DFT results

Crystal  System  Method  Transition-state interatomic distance of the B–N bond made in the reaction [Å]  Transition-state interatomic distance of the C–Al bond made in the reaction [Å]  TS bond length of the B–C bond that is cleaved [Å]  Lower limit of the transition-state imaginary frequency [cm^-1]
clean AlN(000-1)-2×2 with Al adatoms  reaction B(C2H5)3(g) → B(C2H5)2* + C2H5* (dissociative adsorption; B(C2H5)2 goes to the N rest atom and C2H5 to the Al adatom) at an adatom and the nearest rest atom (bare Al and bare N), 1.00 nm² cell  r2SCAN+rVV10  1.62  2.22  2.03  538